Calculated properties

Q: What does r2SCAN give for CeHgV2O8 in I-4m2?
A: The shear modulus is 31 GPa and the modulus of elasticity in tension is 85 GPa.

Task: estimate the r2SCAN result for Zr5Sb4 in P6_3/mcm.
Answer: shear modulus 51 GPa and modulus of elasticity in tension 133 GPa

Q: What does r2SCAN+rVV10 give for Sr4Nb3O10 in I4/mmm?
A: The shear modulus is 79 GPa and the modulus of elasticity in tension is 206 GPa.

Q: What does PBEsol give for Pr2CuGa3 in P3m1?
A: The shear modulus is 40 GPa and the modulus of elasticity in tension is 102 GPa.